Calculated properties

zircon-type HfSiO4, nearest-neighbor v_{O}–N_{O} pair, q = 0, S = 1/2, approximate Cs symmetry by HSE06 (remark: this charge is never the stable one) → net spin on all the Hf atoms 0.17 electrons, net spin on all the N atoms 0.11 electrons, net spin on all the O atoms 0.24 electrons, net spin on all the Si atoms 0.47 electrons
HfZrO4 in Pc, O_{i}, polar orthorhombic polymorph, (001) planes occupied alternately by hafnium and zirconium, defect with net charge +1, electron spin 1/2 and symmetry close to C1 by PBEsol on HSE06 geometries (remark: this charge is never the stable one) → net spin on all the Hf atoms 0.00 electrons, net spin on all the O atoms 1.00 electrons, net spin on all the Zr atoms 0.00 electrons
monoclinic HfO2 in P21/c, interstitial Hf, charge +3, spin 1/2, about C1 symmetry by DD-PBE0 on HSE06 geometries → net spin on all the Hf atoms 0.74 electrons, net spin on all the O atoms 0.26 electrons